{"formula": "amorphous Hf30.8La3O66.2", "xc": "r²SCAN with HSE06's shift", "remark": "a learned potential made the glass", "calculated E_Tauc [eV]": 5.545, "optical constant n at 633 nm": 2.088}
{"formula": "amorphous Si22.6Ca11.3Al3.8O62.3", "xc": "r²SCAN with HSE06's shift", "remark": "a learned potential made the glass", "calculated E_Tauc [eV]": 6.579, "optical constant n at 633 nm": 1.585}
{"formula": "amorphous La–Sc–O–N (40.1 at.% La, 2.1 at.% Sc, 46.8 at.% O and 11 at.% N)", "xc": "r²SCAN with HSE06's shift", "remark": "a learned potential made the glass", "calculated E_Tauc [eV]": 2.972, "optical constant n at 633 nm": 2.242}
{"formula": "amorphous Si21.7Al9.6Mg5.5O63.2", "xc": "r²SCAN with HSE06's shift", "remark": "a learned potential made the glass", "calculated E_Tauc [eV]": 6.224, "optical constant n at 633 nm": 1.545}
{"formula": "amorphous Zr24Ta6.8La1.6O67.5", "xc": "r²SCAN with HSE06's shift", "remark": "a learned potential made the glass", "calculated E_Tauc [eV]": 4.875, "optical constant n at 633 nm": 2.181}
{"formula": "amorphous Y73Si15Zr12 oxynitride with 27% N", "xc": "r²SCAN with HSE06's shift", "remark": "a learned potential made the glass", "calculated E_Tauc [eV]": 3.848, "optical constant n at 633 nm": 2.125}
{"formula": "amorphous GeAsTeSe (atomic ratio Ge:As:Te:Se = 23:27:36:14)", "xc": "r²SCAN with HSE06's shift", "remark": "a learned potential made the glass; this method failed a lab check: Tauc gap, between like materials", "calculated E_Tauc [eV]": 0.744}
{"formula": "a-Si₂₁Sb₁₇Te₆₂ (at.%)", "xc": "r²SCAN with HSE06's shift", "remark": "a learned potential made the glass; this method failed a lab check: Tauc gap, between like materials", "calculated E_Tauc [eV]": 1.002}
{"formula": "amorphous Si–Al–O–N (27.4 at.% Si, 11.2 at.% Al, 41.2 at.% O and 20.3 at.% N)", "xc": "r²SCAN with HSE06's shift", "remark": "a learned potential made the glass", "calculated E_Tauc [eV]": 5.400, "optical constant n at 633 nm": 1.697}
{"formula": "amorphous GeSbTeSe (atomic ratio Ge:Sb:Te:Se = 25:25:22:28)", "xc": "r²SCAN with HSE06's shift", "remark": "a learned potential made the glass; this method failed a lab check: Tauc gap, between like materials", "calculated E_Tauc [eV]": 0.770}
{"formula": "amorphous As39Te34S27", "xc": "r²SCAN with HSE06's shift", "remark": "a learned potential made the glass; this method failed a lab check: Tauc gap, between like materials", "calculated E_Tauc [eV]": 0.983}
{"formula": "amorphous Al20.6Si16.2O63.2", "xc": "r²SCAN with HSE06's shift", "remark": "a learned potential made the glass", "calculated E_Tauc [eV]": 6.213, "optical constant n at 633 nm": 1.596}